Task: estimate the PBE0-D3(BJ)//ωB97X-D3(BJ) result for the gas-phase dissociative electron attachment e⁻ + SiCpH3 → SiCpH2⁻ + H (remark: not checked against measurements).
Answer: thermochemical threshold energy at 0 K 2.18 eV

Task: estimate the B2GP-PLYP-D3(BJ)//ωB97X-D3(BJ) result for the gas-phase dipolar dissociation e⁻ + Cr(CO)5(NH3) → Cr(CO)4(NH3)⁻ + CO⁺ + e⁻ (remark: not checked against measurements).
Answer: thermochemical threshold energy at 0 K 14.50 eV

Task: estimate the r2SCAN-D4//ωB97X-D3(BJ) result for the gas-phase dissociative ionization e⁻ + Rh(NMe2)3 → Rh(NMe2)2 + NMe2⁺ (rearranged) + 2 e⁻ (remark: not checked against measurements).
Answer: thermochemical threshold energy at 0 K 8.54 eV

Q: What does PBE0-D3(BJ)//ωB97X-D3(BJ) give for the gas-phase ion-pair formation e⁻ + S(NEtMe)2 → S(NEtMe)⁻ + NEtMe⁺ (rearranged) + e⁻ (remark: not checked against measurements)?
A: The thermochemical threshold energy at 0 K is 6.11 eV.

Q: What does PBE0-D3(BJ)//ωB97X-D3(BJ) give for the gas-phase dissociative ionization e⁻ + Sb(NHMe)3 → Sb(NHMe)2 + NHMe⁺ (rearranged) + 2 e⁻ (remark: not checked against measurements)?
A: The thermochemical threshold energy at 0 K is 8.59 eV.

Q: What does B2GP-PLYP-D3(BJ)//ωB97X-D3(BJ) give for neutral THF loss from gaseous MoCl5(thf) upon electron attachment to give MoCl5⁻ (thf: tetrahydrofuran) (remark: not checked against measurements)?
A: The thermochemical threshold energy at 0 K is -3.01 eV.

Q: What does PBE0-D3(BJ)//ωB97X-D3(BJ) give for the gas-phase dissociative electron attachment e⁻ + SeMe(tBu) → SeMe + tBu⁻ (remark: not checked against measurements)?
A: The thermochemical threshold energy at 0 K is 2.59 eV.

Task: estimate the r2SCAN-D4//ωB97X-D3(BJ) result for the gas-phase dissociative electron attachment e⁻ + Fe(C2Me2)(CO)4 → Fe(CO)4⁻ + MeC≡CMe (C2Me2: 2-butyne) (remark: not checked against measurements; the double hybrid and the other functionals disagree).
Answer: thermochemical threshold energy at 0 K -1.31 eV

Q: What does ωB97M-V//ωB97X-D3(BJ) give for the gas-phase dissociative ionization e⁻ + CoFCl(tmeda) → CoCl(tmeda)⁺ + F + 2 e⁻ (tmeda: tetramethylethylenediamine) (remark: not checked against measurements)?
A: The thermochemical threshold energy at 0 K is 10.64 eV.

Task: estimate the r2SCAN-D4//ωB97X-D3(BJ) result for the gas-phase dissociative ionization e⁻ + Co(MeCp)(C4H6) → Co(C4H6)⁺ + MeCp + 2 e⁻ (ligand: butadiene) (remark: not checked against measurements).
Answer: thermochemical threshold energy at 0 K 10.76 eV

Q: What does r2SCAN-D4//ωB97X-D3(BJ) give for the gas-phase dissociative ionization e⁻ + BCl2(iPr-amd) → BCl2⁺ + iPr-amd + 2 e⁻ (iPr-amd: N,N'-diisopropylacetamidinato) (remark: not checked against measurements)?
A: The thermochemical threshold energy at 0 K is 12.47 eV.

Task: estimate the ωB97M-V//ωB97X-D3(BJ) result for the gas-phase dissociative ionization e⁻ + BH(iPr)2 → BH(iPr) + iPr⁺ + 2 e⁻ (remark: not checked against measurements).
Answer: thermochemical threshold energy at 0 K 11.43 eV